| Formula | Case | Functional | Remark | E$_B$(N 1s) − E$_B$(N 1s of N bonded to 3 H in gas-phase NH$_3$) [eV] | Initial-state part of BE(N 1s) − BE(1s of N bonded to 3 H in NH$_3$ gas) [eV] | Electronic relaxation part of the nitrogen 1s XPS shift, referenced to N attached to 3 H in NH$_3$ vapour [eV] |
|---|---|---|---|---|---|---|
| β-Si$_3$N$_4$(0001) (6.0 NH$_2$/nm², 6.0 NH/nm²) | N atom (in C6H18N3Zr; bonded to 2 H and Zr; accepting an H bond from N) of the adsorbed product of the step N-Zr(NEtMe)3* + NH3 → N-Zr(NH2)(NEtMe)2* + HNEtMe (earlier: Zr(NEtMe)4 binds at N-H and loses NEtMe as HNEtMe), surface coverage 0.67 nm⁻² | r2SCAN ΔSCF on r2SCAN+rVV10 geometries | not checked against measurements; the product may have lower forms | -4.41 | -1.66 | -2.75 |